DFT results

Task: estimate the r2SCAN result for an O atom (neighbours Ga at 1.84 Å (which has 4 O), In at 2.10 Å (5 O), In at 2.13 Å (6 O)) in amorphous InGaZnO4 generated with a cooling rate of 270 K/ps (sample 8, generated by quenching, no defect introduced) (remark: not checked against measurements; a learned potential made the glass).
Answer: initial-state contribution to the O 1s binding energy shift from the average over O atoms in the defect-free film 0.14 eV

Task: estimate the r2SCAN result for an O atom (bonded to 2 In and 1 Zn; to 2 In and 2 Zn without the defect; 2.80 Å from the defect) at an O vacancy holding two H (charge 0; as two H on metals; the missing O was bonded to 1 In, 1 Ga and 2 Zn; nearest metals In at 1.9 Å, Zn at 2.4 Å, Zn at 2.4 Å, Ga at 2.7 Å and Zn at 3.4 Å) in amorphous multicomponent oxide with In, Ga and Zn cations in a mole ratio of 1:1:2 (remark: not checked against measurements; a learned potential made the glass; includes a lasting rearrangement of the glass; with the core hole its sign may differ).
Answer: initial-state contribution to the O 1s binding energy shift from the average over O atoms in the defect-free film -0.27 eV and initial-state O 1s core-level shift (CLS) from the same atom's binding energy in the pristine structure -0.11 eV

Q: What does r2SCAN give for an O atom (bonded to 2 In and 1 Ga; 2.48 Å from the defect) at interstitial H (charge +1; as a hydroxyl; nearest metals Ga at 2.5 Å, Ga at 2.6 Å, In at 2.7 Å, In at 2.8 Å and In at 2.9 Å) in amorphous In-Ga mixed oxide with a molar In-to-Ga ratio of 2:1 (remark: not checked against measurements; a learned potential made the glass; without the cell's charged background, about 0.2 eV higher per unit of positive charge; with the core hole its sign may differ)?
A: The initial-state contribution to the O 1s binding energy shift from the average over O atoms in the defect-free film is -0.08 eV and the initial-state O 1s core-level shift (CLS) from the same atom's binding energy in the pristine structure is -0.18 eV.

Q: What does r2SCAN give for an O atom (bonded to 2 In and 1 Ga; 2.99 Å from the defect) at interstitial H (charge +1; as a hydroxyl; nearest metals In at 2.7 Å, Ga at 2.9 Å, In at 2.9 Å, Ga at 3.2 Å and Ga at 3.3 Å) in amorphous multicomponent oxide with In, Ga and Zn cations in a mole ratio of 1:2:1 (remark: not checked against measurements; a learned potential made the glass; includes a lasting rearrangement of the glass; without the cell's charged background, about 0.2 eV higher per unit of positive charge; with the core hole its sign may differ)?
A: The initial-state contribution to the O 1s binding energy shift from the average over O atoms in the defect-free film is -0.22 eV and the initial-state O 1s core-level shift (CLS) from the same atom's binding energy in the pristine structure is 0.12 eV.

Task: estimate the r2SCAN result for an O atom (bonded to 2 Ga and 2 Zn; 3.59 Å from the defect) at an O vacancy holding one H (charge -1; as H on metal; the missing O was bonded to 2 In and 2 Ga; nearest metals In at 2.0 Å, In at 2.3 Å, Ga at 2.3 Å, Ga at 2.3 Å and In at 2.9 Å) in amorphous multicomponent oxide with In, Ga and Zn cations in a mole ratio of 3:2:1 (remark: not checked against measurements; a learned potential made the glass; it may ionize in a larger cell; metals trap two of the electrons, and in HSE06 such forms are almost never as stable as charge +1; without the cell's charged background, about 0.2 eV higher per unit of positive charge; with the core hole its sign may differ).
Answer: initial-state contribution to the O 1s binding energy shift from the average over O atoms in the defect-free film 0.47 eV and initial-state O 1s core-level shift (CLS) from the same atom's binding energy in the pristine structure 0.07 eV

Task: estimate the r2SCAN result for an O atom (bonded to 4 In; to 3 In without the defect; 2.47 Å from the defect) at interstitial H (charge -1; as H on metal; nearest metals In at 1.9 Å, In at 1.9 Å, In at 2.6 Å, In at 2.6 Å and In at 3.8 Å) in glassy In2O3 (remark: not checked against measurements; a learned potential made the glass; usually not the lowest form at this charge; without the cell's charged background, about 0.2 eV higher per unit of positive charge; with the core hole its sign may differ).
Answer: initial-state contribution to the O 1s binding energy shift from the average over O atoms in the defect-free film -0.38 eV and initial-state O 1s core-level shift (CLS) from the same atom's binding energy in the pristine structure -0.13 eV

Q: What does r2SCAN give for an O atom (neighbours Ga at 1.83 Å (which has 4 O), Zn at 1.95 Å (4 O), Zn at 1.98 Å (4 O); 2.85 Å from the defect) at an O vacancy holding one H (charge -1; as H on metal; the missing O was bonded to 1 In, 2 Ga and 1 Zn; nearest metals Zn at 1.5 Å, Ga at 1.8 Å, Ga at 2.1 Å, Zn at 2.6 Å and In at 3.6 Å) in amorphous In-Ga-Zn oxide (In:Ga:Zn = 2:3:1) (remark: not checked against measurements; a learned potential made the glass; metals trap two of the electrons, and in HSE06 such forms are almost never as stable as charge +1; without the cell's charged background, about 0.2 eV higher per unit of positive charge; with the core hole its sign may differ)?
A: The initial-state contribution to the O 1s binding energy shift from the average over O atoms in the defect-free film is -0.34 eV and the initial-state O 1s core-level shift (CLS) from the same atom's binding energy in the pristine structure is -0.96 eV.

Q: What does r2SCAN give for an O atom (bonded to 2 In and 1 Zn; 3.83 Å from the defect) at an O vacancy (charge +2; the missing O was bonded to 4 In; nearest metals In at 2.4 Å, Ga at 2.4 Å, In at 2.6 Å, In at 2.7 Å and In at 2.7 Å) in amorphous multicomponent oxide with In, Ga and Zn cations in a mole ratio of 3:1:1 (remark: not checked against measurements; a learned potential made the glass; the structure isn't a minimum in HSE06; without the cell's charged background, about 0.2 eV higher per unit of positive charge; with the core hole its sign may differ)?
A: The initial-state contribution to the O 1s binding energy shift from the average over O atoms in the defect-free film is -0.09 eV and the initial-state O 1s core-level shift (CLS) from the same atom's binding energy in the pristine structure is 0.28 eV.

Q: What does r2SCAN give for an O atom (bonded to 1 In and 2 Ga; to 1 In, 2 Ga and 1 Zn without the defect; 2.22 Å from the defect) at an O vacancy holding two H (charge 0; as two H on metals; the missing O was bonded to 1 In, 1 Ga and 1 Zn; nearest metals Zn at 1.5 Å, Ga at 2.0 Å, In at 2.2 Å, Ga at 2.8 Å and Zn at 3.7 Å) in amorphous In-Ga-Zn oxide (In:Ga:Zn = 2:1:1) (remark: not checked against measurements; a learned potential made the glass; with the core hole its sign may differ)?
A: The initial-state contribution to the O 1s binding energy shift from the average over O atoms in the defect-free film is 0.18 eV and the initial-state O 1s core-level shift (CLS) from the same atom's binding energy in the pristine structure is 0.00 eV.

Q: What does r2SCAN give for an O atom (bonded to 4 In; 2.65 Å from the defect) at interstitial H (charge -1; as a hydroxyl; nearest metals Zn at 2.0 Å, In at 2.4 Å, In at 2.7 Å, In at 2.7 Å and In at 3.0 Å) in amorphous In-Zn mixed oxide with a molar In-to-Zn ratio of 1:1 (remark: not checked against measurements; a learned potential made the glass; metals trap two of the electrons, and in HSE06 such forms are almost never as stable as charge +1; without the cell's charged background, about 0.2 eV higher per unit of positive charge; with the core hole its sign may differ)?
A: The initial-state contribution to the O 1s binding energy shift from the average over O atoms in the defect-free film is 0.04 eV and the initial-state O 1s core-level shift (CLS) from the same atom's binding energy in the pristine structure is 0.29 eV.

Q: What does r2SCAN give for an O atom (bonded to 1 In and 2 Zn; to 1 In and 3 Zn without the defect; 3.71 Å from the defect) at interstitial H (charge -1; as a hydroxyl; nearest metals Ga at 2.5 Å, In at 2.5 Å, In at 2.6 Å, In at 2.7 Å and Zn at 2.8 Å) in amorphous multicomponent oxide with In, Ga and Zn cations in a mole ratio of 1:1:4 (remark: not checked against measurements; a learned potential made the glass; it may ionize in a larger cell; metals trap two of the electrons, and in HSE06 such forms are almost never as stable as charge +1; includes a lasting rearrangement of the glass; without the cell's charged background, about 0.2 eV higher per unit of positive charge; with the core hole its sign may differ)?
A: The initial-state contribution to the O 1s binding energy shift from the average over O atoms in the defect-free film is -0.04 eV and the initial-state O 1s core-level shift (CLS) from the same atom's binding energy in the pristine structure is 0.45 eV.

Task: estimate the r2SCAN result for an O atom (bonded to 2 Ga; 3.89 Å from the defect) at an O vacancy (charge +2; the missing O was bonded to 1 Ga and 2 Zn; nearest metals Ga at 1.8 Å, Zn at 2.6 Å, Zn at 3.0 Å, Zn at 3.3 Å and Zn at 3.5 Å) in amorphous multicomponent oxide with In, Ga and Zn cations in a mole ratio of 1:3:6 (remark: not checked against measurements; a learned potential made the glass; includes a lasting rearrangement of the glass; without the cell's charged background, about 0.2 eV higher per unit of positive charge; with the core hole its sign may differ).
Answer: initial-state contribution to the O 1s binding energy shift from the average over O atoms in the defect-free film -0.63 eV and initial-state O 1s core-level shift (CLS) from the same atom's binding energy in the pristine structure 0.05 eV